LDA run on Ni2CuAl4 (Amm2) (remark: doubtful: it includes the strain energy of another functional's geometry) finished: formation energy per atom = -0.4 eV per atom
SG4 run on MgZnS2 (Cm) (remark: doubtful: it includes the strain energy of another functional's geometry) finished: formation energy per atom = -1.0 eV per atom
r2SCAN+SOC run on Sn3Pt2 (R-3c) (remark: doubtful: it includes the strain energy of another functional's geometry) finished: formation energy per atom = -0.4 eV per atom
r2SCAN run on In5P2AsSb2 (Imm2) finished: formation energy per atom = -0.3 eV per atom
HSE06 run on ordered CdS0.6Se0.4 (Imm2) finished: formation energy per atom = -0.8 eV per atom
PBEsol run on ordered Sc0.2In0.6Al0.2N (Imm2) finished: formation energy per atom = -0.6 eV per atom
r2SCAN run on Al2GaLaO6 (P-1) finished: formation energy per atom = -3.1 eV per atom
LDA run on ordered Ba0.5Sr1.5NiH4 (Amm2) (remark: doubtful: it includes the strain energy of another functional's geometry) finished: formation energy per atom = -0.5 eV per atom
r2SCAN run on Co3U2Ge (P63/mmc) (remark: doubtful) finished: formation energy per atom = -0.3 eV per atom
r2SCAN run on SnAu6Ag2 (Imm2) finished: formation energy per atom = 0.0 eV per atom
r2SCAN+D3(BJ)-ATM run on ScLuY2O6 (P-6m2) finished: formation energy per atom = -3.9 eV per atom
r2SCAN+rVV10 run on AgBO2 (C2/c) (remark: doubtful: it includes the strain energy of another functional's geometry) finished: formation energy per atom = -1.6 eV per atom
MACE-MPA-0+D3(BJ) (machine-learned potential) run on BaSrHfSe4 (Pm) finished: formation energy per atom = -1.7 eV per atom
r2SCAN+D3(BJ)-ATM run on PtHfSe2Te2 (Cm) finished: formation energy per atom = -0.8 eV per atom
r2SCAN+rVV10 run on Bi2FeF8 (C2/m) (remark: doubtful: it includes the strain energy of another functional's geometry) finished: formation energy per atom = -2.5 eV per atom
PBEsol run on C14 Laves phase ScTc2 (P63/mmc) finished: formation energy per atom = -0.3 eV per atom